Computed values

Task: estimate the r²SCAN+U result for MgNiFe4O8 (C2/m) (at 300 K).
Answer: frequency below which phonons contribute 50% of κ_L in 100 nm grains 113 1/cm and frequency below which phonons contribute 90% of κ_L in 100 nm grains 266 1/cm

Task: estimate the r²SCAN and r²SCAN+rVV10 result for Cu1 P1 S4 Sr1 (I-4, no. 82).
Answer: wavenumber of the highest-lying longitudinal polar phonon 553 1/cm